First-principles data

* a-SiO$_{0.8}$N$_{0.8}$ deposited on 4H-SiC: r²SCAN with hybrid band edges (remark: a learned potential made the glass) valence band offset (barrier for holes from 4H-SiC into SiO0.8N0.8) 0.931 eV
* Fm-3m Ir(100) on P4/nmm CaHCl(001), fit 2: r²SCAN+rVV10 minimum distance across the interface d$_{min}$ 2.51 Å, interface dipole barrier 1.26 eV
* C2/m NbTe2(20-1) on P42/mnm MgF2(101): r²SCAN+rVV10 (remark: this method failed a lab check: work of separation) work of separation per unit area 0.235 J/m2
* kagome CoSn(0001)/hexagonal Mg(0001) interface, lattice match 3: r²SCAN+rVV10 work of separation per unit area 2.48 J/m2, minimum distance across the interface d$_{min}$ 2.49 Å, work function of CoSn minus that of Mg 0.869 eV
* Sr3GeO [Pnma]: DFT-r2SCAN magnetic moment per atom 0.00 Bohr magnetons per atom
* cubic HfO$_{2}$(111)/cubic CdTe(111)A interface, lattice match 2: r²SCAN+rVV10 work of separation per unit area 0.350 J/m2, minimum distance across the interface d$_{min}$ 2.78 Å, interface dipole barrier -0.476 eV
* trirutile Bi$_{2}$MgO$_{6}$(101)/trigonal SiO$_{2}$(10-10) heterojunction: r²SCAN+rVV10 with HSE06 band edges valence band discontinuity ΔE$_{v}$ (positive if higher in Bi$_{2}$MgO$_{6}$) 0.761 eV, conduction band discontinuity ΔE$_{c}$ (positive if higher in Bi$_{2}$MgO$_{6}$) -6.03 eV
* bcc Na(100)/cubic LaS(100) interface: r²SCAN+rVV10 work of separation per unit area 0.632 J/m2, minimum distance across the interface d$_{min}$ 2.74 Å, work function of Na minus that of LaS 0.581 eV
* cubic CdSe(110)/orthorhombic SrH$_{2}$(011) heterojunction: r²SCAN+rVV10 with HSE06 band edges valence band discontinuity ΔE$_{v}$ (positive if higher in CdSe) 1.05 eV, conduction band discontinuity ΔE$_{c}$ (positive if higher in CdSe) -1.77 eV
* fcc Al(100)/cubic KCl(100) interface: r²SCAN+rVV10 (remark: this method failed a lab check: work of separation) work of separation per unit area 0.235 J/m2
* BiTeI on antimonene: r²SCAN+rVV10 (remark: unreliable, as it has next to no gap) interfacial binding energy (E$_{b}$) 11.0 meV/Å², interlayer distance 3.73 Å, interfacial dipole step ΔV 0.0183 eV
* Fm-3m Au(111) on P21/c BaO2H2(001): r²SCAN+rVV10 (remark: this method failed a lab check: work of separation) work of separation per unit area 0.661 J/m2
* rhombohedral NaTmS$_{2}$(10-14)/cubic GaAs(110) heterojunction, lattice match 2: r²SCAN+rVV10 with HSE06 band edges (remark: 4f levels left out) valence band discontinuity ΔE$_{v}$ (positive if higher in NaTmS$_{2}$) -1.56 eV, conduction band discontinuity ΔE$_{c}$ (positive if higher in NaTmS$_{2}$) 0.302 eV
* orthorhombic NiGe(001) on top of 4H SiC(11-20): r²SCAN+rVV10 with HSE06 band edges (remark: this method failed a lab check: a barrier's change between two metals on one substrate) Schottky barrier Φ$_{n}$ 1.32 eV, Schottky barrier Φ$_{p}$ 1.82 eV
* fcc Pd(111)/fergusonite GdNbO$_{4}$(110) interface, lattice match 2: r²SCAN+rVV10 minimum distance across the interface d$_{min}$ 2.08 Å, interface dipole barrier 1.63 eV
* triclinic HfZrO$_{4}$(110) [baddeleyite (110)]/monoclinic LuTaO$_{4}$(010) heterojunction: r²SCAN+rVV10 with HSE06 band edges valence band discontinuity ΔE$_{v}$ (positive if higher in HfZrO$_{4}$) 1.20 eV, conduction band discontinuity ΔE$_{c}$ (positive if higher in HfZrO$_{4}$) 0.865 eV
* ZrSiS/1L PtTe$_{2}$: r²SCAN+rVV10 with HSE06 band edges (remark: this method failed a lab check: a barrier's change between two contacts, against spectra) Schottky barrier Φ$_{n}$ 0.851 eV, Schottky barrier Φ$_{p}$ -0.200 eV
* In0.125Ga0.875As/In0.375Al0.5Ga0.125P on GaAs(001): HSE06+SOC conduction band discontinuity ΔE$_{c}$ (positive if higher in In$_{0.375}$Al$_{0.5}$Ga$_{0.125}$P) 0.246 eV, valence band discontinuity ΔE$_{v}$ (positive if higher in In$_{0.125}$Ga$_{0.875}$As) 0.791 eV, computed band gap of In$_{0.125}$Ga$_{0.875}$As 1.09 eV, computed band gap of In$_{0.375}$Al$_{0.5}$Ga$_{0.125}$P 2.13 eV
* P63/mmc Ti2InN(10-10) on P63/mmc Ti2AlN(10-10): r²SCAN+rVV10 work of separation per unit area 3.84 J/m2, minimum distance across the interface d$_{min}$ 2.07 Å, work function of Ti$_{2}$InN minus that of Ti$_{2}$AlN -0.115 eV
* body-centered tetragonal In(110)/TiO$_{2}$(112) (I4$_{1}$/amd) interface: r²SCAN+rVV10 (remark: this method failed a lab check: work of separation) work of separation per unit area 0.627 J/m2
* rhombohedral CaMgC$_{2}$O$_{6}$(10-11)/monoclinic TaON(100) interface: r²SCAN+rVV10 work of separation per unit area 0.799 J/m2, minimum distance across the interface d$_{min}$ 2.14 Å, interface dipole barrier -2.06 eV
* a-Nb$_{0.6}$Si$_{0.4}$O$_{2.3}$ deposited on 4H-SiC: dielectric-dependent PBE0 (remark: a learned potential made the glass) computed E$_{g}$,ins 6.14 eV
* Im-3m Li(100) on Fm-3m Cu(100), fit 2: r²SCAN+rVV10 work of separation per unit area 2.04 J/m2, minimum distance across the interface d$_{min}$ 2.47 Å, work function of Li minus that of Cu -1.66 eV
* Fd-3m MgAl2O4(110) on P-4m2 InGaSb2(100) [zincblende (110)]: r²SCAN+rVV10 work of separation per unit area 0.559 J/m2, minimum distance across the interface d$_{min}$ 2.14 Å, interface dipole barrier 0.111 eV
* bilayer with Ca(OH)$_{2}$ on top of InSe: r²SCAN+rVV10 interfacial binding energy (E$_{b}$) 10.9 meV/Å², interlayer distance 2.43 Å, interfacial dipole step ΔV -0.126 eV
* SnSe(010) (Cmcm)/cubic Si(110) interface, lattice match 2: r²SCAN+rVV10 work of separation per unit area 1.01 J/m2, minimum distance across the interface d$_{min}$ 2.32 Å, interface dipole barrier -0.881 eV
* cubic InP(100)/2H-AgAlO$_{2}$(10-10) heterojunction, lattice match 2: r²SCAN+rVV10 with HSE06 band edges valence band discontinuity ΔE$_{v}$ (positive if higher in InP) 1.50 eV, conduction band discontinuity ΔE$_{c}$ (positive if higher in InP) 0.00495 eV
* film of Ti$_{3}$Ta on a-ZrO$_{2}$: r²SCAN with HSE06 band edges (remark: a learned potential made the glass; doubtful) Schottky barrier Φ$_{p}$ 4.14 eV
* R-3m RbSmS2(10-11) on R-3m SrCN2(01-12), fit 2: r²SCAN+rVV10 with HSE06 band edges (remark: 4f levels left out) valence band discontinuity ΔE$_{v}$ (positive if higher in RbSmS$_{2}$) 0.000308 eV, conduction band discontinuity ΔE$_{c}$ (positive if higher in RbSmS$_{2}$) -1.32 eV
* bcc Na(100) on top of rhombohedral CuFeO$_{2}$(01-12): r²SCAN+rVV10 with HSE06 band edges (remark: this method failed a lab check: a barrier's change between two metals on one substrate) Schottky barrier Φ$_{n}$ 0.716 eV, Schottky barrier Φ$_{p}$ 1.00 eV
* Li on InAs(110): DFT-r2SCAN interface energy -3.14 J/m2
* CdSe$_{0.625}$S$_{0.375}$/Al$_{0.1875}$In$_{0.8125}$As heterojunction grown on Zn$_{0.0625}$Cd$_{0.9375}$Se(110): HSE06+SOC valence band discontinuity ΔE$_{v}$ (positive if higher in CdSe0.625S0.375) -0.914 eV, computed band gap of CdSe0.625S0.375 1.53 eV, computed band gap of Al0.1875In0.8125As 0.537 eV